Simulation summary

## amorphous In-Ga-Zn oxide (In:Ga:Zn = 4:2:3), O atom (bonded to 2 In and 2 Zn; 3.37 Å from the defect) at interstitial H (charge -1; as a hydroxyl; nearest metals Zn at 2.3 Å, Zn at 2.5 Å, Zn at 2.7 Å, In at 2.7 Å and In at 2.8 Å)
DFT (r2SCAN) results
remark: not checked against measurements; a learned potential made the glass; it may ionize in a larger cell; metals trap two of the electrons, and in HSE06 such forms are almost never as stable as charge +1; without the cell's charged background, about 0.2 eV higher per unit of positive charge; with the core hole its sign may differ
initial-state O 1s binding-energy shift (relative to its element's mean in the defect-free film): -0.30 eV
initial-state O 1s binding-energy shift (relative to the same atom without the defect): 0.06 eV

## amorphous Ga2O3, O atom (bonded to 3 Ga; 2.98 Å from the defect) at an O vacancy (charge 0; the missing O was bonded to 3 Ga; nearest metals Ga at 1.3 Å, Ga at 1.8 Å, Ga at 1.9 Å, Ga at 3.2 Å and Ga at 3.4 Å)
DFT (r2SCAN) results
remark: not checked against measurements; a learned potential made the glass; includes a lasting rearrangement of the glass; with the core hole its sign may differ
initial-state O 1s binding-energy shift (relative to its element's mean in the defect-free film): 0.54 eV
initial-state O 1s binding-energy shift (relative to the same atom without the defect): 0.41 eV

## In2O3 in the amorphous state, O atom (bonded to 4 In; 3.20 Å from the defect) at an O vacancy holding two H (charge +2; as one H on metal and a hydroxyl; the missing O was bonded to 4 In; nearest metals In at 2.0 Å, In at 2.1 Å, In at 2.7 Å, In at 2.8 Å and In at 3.8 Å)
DFT (r2SCAN) results
remark: not checked against measurements; a learned potential made the glass; without the cell's charged background, about 0.2 eV higher per unit of positive charge; with the core hole its sign may differ
initial-state O 1s binding-energy shift (relative to its element's mean in the defect-free film): 0.92 eV
initial-state O 1s binding-energy shift (relative to the same atom without the defect): 0.38 eV

## amorphous In-Ga-Zn-O (In:Ga:Zn = 2:1:2), O atom (bonded to 2 In and 1 Ga; to 3 In and 1 Ga without the defect; 3.51 Å from the defect) at interstitial H (charge -1; as a hydroxyl; nearest metals Zn at 2.3 Å, Zn at 2.4 Å, In at 2.5 Å, In at 2.7 Å and In at 3.3 Å)
DFT (r2SCAN) results
remark: not checked against measurements; a learned potential made the glass; metals trap two of the electrons, and in HSE06 such forms are almost never as stable as charge +1; includes a lasting rearrangement of the glass; without the cell's charged background, about 0.2 eV higher per unit of positive charge; with the core hole its sign may differ
initial-state O 1s binding-energy shift (relative to its element's mean in the defect-free film): -0.07 eV
initial-state O 1s binding-energy shift (relative to the same atom without the defect): -0.49 eV

## amorphous In-Ga-Zn oxide (In:Ga:Zn = 3:1:2), O atom (bonded to 2 In and 1 Ga; 2.67 Å from the defect) at interstitial H (charge -1; as H on metal; nearest metals Zn at 1.7 Å, In at 1.9 Å, In at 2.8 Å, Zn at 3.0 Å and Zn at 3.2 Å)
DFT (r2SCAN) results
remark: not checked against measurements; a learned potential made the glass; usually not the lowest form at this charge; includes a lasting rearrangement of the glass; without the cell's charged background, about 0.2 eV higher per unit of positive charge; with the core hole its sign may differ
initial-state O 1s binding-energy shift (relative to its element's mean in the defect-free film): 0.34 eV
initial-state O 1s binding-energy shift (relative to the same atom without the defect): 0.00 eV

## amorphous In-Ga-Zn oxide (In:Ga:Zn = 2:2:1), O atom (bonded to 3 In and 1 Zn; 3.80 Å from the defect) at interstitial H (charge -1; as H on metal; nearest metals Zn at 1.9 Å, In at 1.9 Å, In at 2.1 Å, In at 3.2 Å and In at 3.3 Å)
DFT (r2SCAN) results
remark: not checked against measurements; a learned potential made the glass; usually not the lowest form at this charge; without the cell's charged background, about 0.2 eV higher per unit of positive charge; with the core hole its sign may differ
initial-state O 1s binding-energy shift (relative to its element's mean in the defect-free film): -0.04 eV
initial-state O 1s binding-energy shift (relative to the same atom without the defect): 0.10 eV

## amorphous In-Ga-Zn-O (In:Ga:Zn = 2:1:1), O atom (bonded to 3 In and 1 Ga; to 2 In and 1 Ga without the defect; 3.71 Å from the defect) at an O vacancy (charge +2; the missing O was bonded to 1 In, 1 Ga and 2 Zn; nearest metals Zn at 1.9 Å, In at 2.4 Å, Zn at 2.8 Å, Ga at 2.8 Å and Ga at 3.6 Å)
DFT (r2SCAN) results
remark: not checked against measurements; a learned potential made the glass; includes a lasting rearrangement of the glass; without the cell's charged background, about 0.2 eV higher per unit of positive charge; with the core hole its sign may differ
initial-state O 1s binding-energy shift (relative to its element's mean in the defect-free film): 0.38 eV
initial-state O 1s binding-energy shift (relative to the same atom without the defect): 0.49 eV

## amorphous In-Zn-O with In:Zn = 1:3, O atom (bonded to 2 In and 2 Zn; 3.91 Å from the defect) at an O vacancy holding one H (charge -1; as H on metal; the missing O was bonded to 1 In and 3 Zn; nearest metals Zn at 1.5 Å, Zn at 1.7 Å, Zn at 1.8 Å, Zn at 2.6 Å and Zn at 2.9 Å)
DFT (r2SCAN) results
remark: not checked against measurements; a learned potential made the glass; metals trap two of the electrons, and in HSE06 such forms are almost never as stable as charge +1; without the cell's charged background, about 0.2 eV higher per unit of positive charge; with the core hole its sign may differ
initial-state O 1s binding-energy shift (relative to its element's mean in the defect-free film): -0.39 eV
initial-state O 1s binding-energy shift (relative to the same atom without the defect): -0.32 eV

## amorphous In-Ga-Zn-O (In:Ga:Zn = 2:1:3), O atom (bonded to 3 In and 1 Ga; 3.51 Å from the defect) at an O vacancy (charge +2; the missing O was bonded to 1 In and 2 Zn; nearest metals Zn at 2.2 Å, Zn at 2.3 Å, In at 2.4 Å, Zn at 3.1 Å and In at 3.1 Å)
DFT (r2SCAN) results
remark: not checked against measurements; a learned potential made the glass; without the cell's charged background, about 0.2 eV higher per unit of positive charge; with the core hole its sign may differ
initial-state O 1s binding-energy shift (relative to its element's mean in the defect-free film): 0.76 eV
initial-state O 1s binding-energy shift (relative to the same atom without the defect): 0.28 eV

## amorphous In-Ga-Zn-O (In:Ga:Zn = 5:1:3), O atom (bonded to 3 In and 1 Zn; 2.65 Å from the defect) at an O vacancy (charge 0; the missing O was bonded to 2 In and 2 Zn; nearest metals Zn at 1.7 Å, Zn at 1.8 Å, In at 2.4 Å, In at 2.7 Å and Zn at 2.7 Å)
DFT (r2SCAN) results
remark: not checked against measurements; a learned potential made the glass; with the core hole its sign may differ
initial-state O 1s binding-energy shift (relative to its element's mean in the defect-free film): 0.62 eV
initial-state O 1s binding-energy shift (relative to the same atom without the defect): 0.15 eV

## InGaZnO4 in the amorphous state, O atom (bonded to 3 In; 3.03 Å from the defect) at an O vacancy holding one H (charge -1; as H on metal; the missing O was bonded to 3 In and 1 Ga; nearest metals In at 2.1 Å, In at 2.3 Å, Ga at 2.4 Å, In at 2.6 Å and Ga at 3.7 Å)
DFT (r2SCAN) results
remark: not checked against measurements; a learned potential made the glass; metals trap two of the electrons, and in HSE06 such forms are almost never as stable as charge +1; without the cell's charged background, about 0.2 eV higher per unit of positive charge; with the core hole its sign may differ
initial-state O 1s binding-energy shift (relative to its element's mean in the defect-free film): -0.60 eV
initial-state O 1s binding-energy shift (relative to the same atom without the defect): -0.04 eV

## amorphous In-Ga oxide (In:Ga = 1:2), O atom (bonded to 3 Ga; 3.26 Å from the defect) at interstitial H (charge -1; as H on metal; nearest metals In at 1.9 Å, In at 1.9 Å, Ga at 2.7 Å, Ga at 2.8 Å and Ga at 3.3 Å)
DFT (r2SCAN) results
remark: not checked against measurements; a learned potential made the glass; usually not the lowest form at this charge; without the cell's charged background, about 0.2 eV higher per unit of positive charge; with the core hole its sign may differ
initial-state O 1s binding-energy shift (relative to its element's mean in the defect-free film): -0.07 eV
initial-state O 1s binding-energy shift (relative to the same atom without the defect): -0.05 eV

## amorphous In-Ga-Zn-O (In:Ga:Zn = 3:1:1), O atom (bonded to 3 In and 1 Ga; 2.98 Å from the defect) at an O vacancy holding two H (charge 0; as two H on metals; the missing O was bonded to 2 In and 2 Zn; nearest metals Zn at 1.9 Å, In at 2.2 Å, Zn at 2.5 Å, In at 2.5 Å and Zn at 3.0 Å)
DFT (r2SCAN) results
remark: not checked against measurements; a learned potential made the glass; with the core hole its sign may differ
initial-state O 1s binding-energy shift (relative to its element's mean in the defect-free film): 0.18 eV
initial-state O 1s binding-energy shift (relative to the same atom without the defect): 0.04 eV

## amorphous In-Ga-Zn-O (In:Ga:Zn = 1:2:1), O atom (bonded to 1 Ga and 2 Zn; 3.64 Å from the defect) at an O vacancy (charge 0; the missing O was bonded to 1 In, 2 Ga and 1 Zn; nearest metals In at 1.4 Å, Ga at 1.8 Å, Zn at 2.5 Å, Ga at 2.5 Å and Ga at 3.5 Å)
DFT (r2SCAN) results
remark: not checked against measurements; a learned potential made the glass; with the core hole its sign may differ
initial-state O 1s binding-energy shift (relative to its element's mean in the defect-free film): 0.13 eV
initial-state O 1s binding-energy shift (relative to the same atom without the defect): 0.25 eV

## amorphous Ga-Zn-O with Ga:Zn = 1:2, O atom (bonded to 3 Zn; 3.23 Å from the defect) at an O vacancy (charge 0; the missing O was bonded to 1 Ga and 2 Zn; nearest metals Ga at 1.5 Å, Zn at 1.6 Å, Zn at 2.0 Å, Ga at 3.1 Å and Zn at 3.6 Å)
DFT (r2SCAN) results
remark: not checked against measurements; a learned potential made the glass; with the core hole its sign may differ
initial-state O 1s binding-energy shift (relative to its element's mean in the defect-free film): -0.69 eV
initial-state O 1s binding-energy shift (relative to the same atom without the defect): -0.05 eV

## amorphous In-Ga-Zn-O (In:Ga:Zn = 4:1:1), O atom (neighbours In at 2.06 Å (which has 5 O), In at 2.12 Å (5 O), In at 2.14 Å (5 O); 2.24 Å from the defect) at an O vacancy (charge +2; the missing O was bonded to 4 In; nearest metals In at 2.3 Å, In at 2.3 Å, In at 2.5 Å, In at 2.6 Å and Ga at 3.7 Å)
DFT (r2SCAN) results
remark: not checked against measurements; a learned potential made the glass; without the cell's charged background, about 0.2 eV higher per unit of positive charge; with the core hole its sign may differ
initial-state O 1s binding-energy shift (relative to its element's mean in the defect-free film): 0.23 eV
initial-state O 1s binding-energy shift (relative to the same atom without the defect): 0.87 eV